First-principles data

Within DD-RSH-CAM, Al6Si5 [R-3c, No. 167] (-0.8% biaxial strain in the (0001) plane) is found to have a calculated E_g^dir of 1.071 eV.